Computed values

According to transition-state theory on ωB97M-V//r2SCAN+rVV10, Mo(CO)6 adsorbed on a full inhibitor layer of benzotriazole (bound by benzotriazole + OH* → C6H4N3* + H2O; 3.6 per nm²) on amorphous Al2O3 with 7.2 OH per 100 Å² of surface (simulation cell cross-section 1.11 nm²) (remark: not checked against measurements; one patch of a glass that a learned potential made; the slab has a lower form; with estimated vibrations) has an Arrhenius E_des for intact molecular desorption at 250 °C of 0.56 eV, a log10[k_des,mol (s⁻¹)] at 150 °C of 9.8, a log10[k_des,mol (s⁻¹)] at 250 °C of 11.1 and a log10[k_des,mol (s⁻¹)] at 350 °C of 11.9. At the transition-state theory on rev-vdW-DF2//r2SCAN+rVV10 level, H2 adsorbed on amorphous Si3N4 with 4.3 NH2 and 4.3 NH per nm², carrying the product of N-H* + Ru(C6H6)(chd) → N-Ru(C6H6)(chd·H)* (simulation cell cross-section 1.16 nm²) (remark: not checked against measurements; one patch of a glass that a learned potential made; the precursor's own reaction is doubtful; the slab has a lower form) shows an Arrhenius E_des for intact molecular desorption at 250 °C of 0.05 eV, a log10[k_des,mol (s⁻¹)] at 150 °C of 12.4, a log10[k_des,mol (s⁻¹)] at 250 °C of 12.5, a log10[k_des,mol (s⁻¹)] at 350 °C of 12.6 and a log10[k_des,mol (s⁻¹)] at 450 °C of 12.6.